Calculated properties

| Crystal | Symmetry | Method | Result |
|---|---|---|---|
| PbZnTi<sub>2</sub>O<sub>6</sub> | C2/c, No. 15 | r²SCAN | titanium 3d occupation number per atom 2.0; Ti 3d-band center vs. VBM (occupied states) -3.36 eV; oxygen 2p occupation number per atom 5.0; O 2p-band center vs. VBM (occupied states) -2.73 eV |
| Y<sub>2</sub>FeCo<sub>3</sub>Si<sub>4</sub> | P-4m2, No. 115 | r²SCAN | K<sub>0</sub> 156 GPa |
| SrRuRhAs2 | I-4m2 | r²SCAN | shear modulus μ 38.3 GPa; Young's modulus (Y) 100 GPa; ν 0.31; density 7.31 g/cc; bulk modulus 81.5 GPa; universal anisotropy index (5G_V/G<sub>R</sub> + K<sub>V</sub>/K<sub>R</sub> − 6) 2.4 |
| Zr<sub>6</sub>GaSb<sub>2</sub> | P-62m, No. 189 | r²SCAN | volume 22.0 Å3/atom |